Simulation summary

compound; space group; system; theory; remark; result
TaMoSe₂Te₂; P3m1; neutral hydrogen interstitial, vs. pure elements, 24 atoms/cell; rev-vdW-DF2; -; E_f -0.8 eV
cubic Ag₂O (111); Pn3̄m; d_slab = 8.1 Å; DFT-LDA; -; surface energy per unit area 0.7 J m-2
Fe₂SeTe; P4mm; two-dimensional structure, layer number N = 1; DFT-LDA; doubtful; "mean density of states in a window of roughly ±0.2 eV centred on EF 0.922 states/eV per atom; spin polarization ratio near the Fermi energy 29.67 %"
Cu; -; slab model of the (001) surface, approximately 7 Å thick, with Sb on the outermost Cu sites; DFT (PBE); -; mean density of states in a window of roughly ±0.2 eV centred on EF 0.371 states/eV per atom